Simulation summary

formula	case	theory	remark	midgap formation energy [eV]	favored charge state for the Fermi level at the gap center [e]
hexagonal cadmium sulfide	K_i, using elemental reference phases for the atomic chemical potentials	rev-vdW-DF2 with HSE06 band edges	a lower state may be missing; not checked against measurements	-0.68	1